DFT results

- alpha-GaN, beryllium at the gallium position next to zinc at the gallium position ($\mathrm{Be_{Ga}}$–$\mathrm{Zn_{Ga}}$), charge -1, spin 1/2, about C1 symmetry, nucleus: Ga with 4 N at 1.93 to 1.96 Å, 1.96 Å from the atom with the most spin: r2SCAN on HSE06 geometries quadrupole coupling eQVzz/h of ⁶⁹Ga 5.61 MHz, net spin on the atom (in its Voronoi cell) -0.004 electrons